DFT results

According to HSE12, a (10-10) film of Ti2NiAl3 (about 9 Å thick (on the ordered crystal's own axes), with Si for the outermost Al) (remark: doubtful) has an electron work function of 3.97 eV.

According to DFT-HSE06, a (0 1 0) slab of intermetallic Sr2IrGa2 (C2/m, No. 12) (4.3 Å thick layer) has a density of states within about 0.2 eV of the Fermi energy of 0.547 states/eV per atom.

According to HISS+SOC, a (0 0 1) slab of La2Ni3Si2 (lanthanum nickel silicide) (C2/m, No. 12) (11.9 Å thick layer) has a density of states within about 0.2 eV of the Fermi energy of 0.461 states/eV per atom.

According to WC, a Pd-on-Si substitution (Pd_{Si}) (12-fold site) in TiSi2 (titanium disilicide) (C2/c, No. 15) (1/20 substitution) has a density of states within about 0.4 eV of the Fermi energy of 0.361 states/eV per atom.

At the DFT (LDA) level, a neutral Sn vacancy defect (Vac_{Sn}) (next to 4 Ge) in SnGe4Si (Pm, No. 6) (24 atoms per supercell, pure elements as reference) (remark: doubtful: it includes the strain energy of another functional's geometry) shows an E_f of 2.33 eV.

At the DFT-PBEsol level, L12 uranium trialuminide (remark: not the ground state) shows a density of states within about 0.2 eV of the Fermi energy of 1.435 states/eV per atom, an electron spin polarization in an energy window around E_F of 47.58 % and a maximum spin magnetic moment on a single atom of 1.754 μ_B.

At the DFT-HSE06 level, TaNb2CN2 (P3m1, No. 156) shows a density of states within about 0.4 eV of the Fermi energy of 0.240 states/eV per atom.

At the HSEsol level, the (10-10) surface of Sc4PdNi3 (R-3m) (5.2 Å film) shows a theoretical band-gap energy of 0.00 eV.

According to DFT (LDA), a (1 0 0) slab of K2PdS2 (potassium palladium sulfide) (Immm, No. 71) (9.0 Å thick layer) (remark: doubtful: it includes the strain energy of another functional's geometry) has a surface energy σ of 0.99 J m-2.

At the DFT-PBEsol level, a neutral Ni vacancy defect (Vac_{Ni}) in Pd3NiS4 (palladium nickel sulfide) (P4_2/m, No. 84) (32 atoms per supercell, pure elements as reference) shows an E_f of 2.32 eV.

According to r2SCAN+D3(BJ)-ATM, the (010) surface of Zr5CN4 (Immm) (9.1 Å film) has a surface energy σ of 1.80 J m-2.

According to DFT-PBEsol, a neutral Co vacancy defect (Vac_{Co}) in intermetallic MnCoGa2 (I4/mmm, No. 139) (calculated in a cell of 32 atoms) has an average outward relaxation of the first-neighbor shell around the defect of -0.011 Å and a maximum host-atom displacement Δr_max of 0.036 Å.